Formula & Symmetry & System & expt. & Theory & Remark & Result \\
\hline
marcasite FeTe$_{2}$ & - & - & formation enthalpy -17.2 kcal/mol (298 K) & r2SCAN+rVV10 & - & energy of formation -0.10 eV/atom \\
ZnCuAgSiTeS$_{3}$ & P1, #1 & - & - & r2SCAN & - & net moment 0.00 μB/atom \\
Cs$_{2}$ZnSnTe$_{4}$ (cesium zinc tin telluride) & I$\bar{4}$2m, #121 & - & - & r2SCAN+rVV10 & - & bulk modulus 20 GPa \\
Mg$_{7}$Zn$_{4}$SnO$_{12}$ (magnesium zinc tin oxide) & P3m1, #156 & - & - & DD-RSH-CAM with spin-orbit coupling & - & calculated band gap 2.49 eV \\
MgO (magnesium oxide) & F$\bar{4}$3m, #216 & - & MgO (magnesia, Fm-3m): band gap 7.8 eV & HSE06 & - & calculated least direct gap 5.27 eV \\
Cu$_{7}$HgIn$_{8}$Te$_{16}$ (copper mercury indium telluride) & I$\bar{4}$, #82 & - & - & HSEsol & - & net moment 0.00 μB/atom \\
CsPrHgSe$_{3}$ (cesium praseodymium mercury selenide) & Cmcm, #63 & (010) face & - & r2SCAN+rVV10 & 4f levels left out & semilocal electron affinity 1.68 eV; semilocal ionisation energy 3.40 eV \\
intermetallic Fe$_{6}$Co(11$\bar{2}$0) surface & R$\bar{3}$m, #166 & - & - & r2SCAN & - & surface energy 2.58 J/m2 \\
Cd$_{2}$Ga$_{2}$O$_{5}$ (cadmium gallium oxide) & Pbca, #61 & - & - & r2SCAN & - & energy of formation -1.68 eV/atom \\
Ta$_{2}$NbC$_{2}$ (tantalum niobium carbide) & C2/c, #15 & point defect Se$_{i}$ & - & r2SCAN & - & binding energy of one added Se atom -2.22 eV; volume that one added Se atom takes up 18.8 Å³; change of the cell's net moment with one Se atom added 0.00 μB \\
NaCaTa2O6 & Cmmm & - & - & r2SCAN & - & density 7.14 g/cm³; energy above competing phases 36 meV/atom; cohesive energy 6.63 eV/atom; states at Fermi level 0.18 per eV per atom \\
SrSn$_{3}$Se$_{4}$ (strontium tin selenide) & Pm, #6 & (110) face & - & r2SCAN+rVV10 & - & surface energy 0.46 J/m2 \\